crystal, space group, case, method, calculated band gap [eV]
rhombohedral AgZn2Ga, R3m, [1-100]–[11-20] shear strain: +1.12%, HSE06 hybrid DFT, 0.00
rhombohedral Pb3MgZnTe5, R3m, -, DFT (PBEsol), 0.00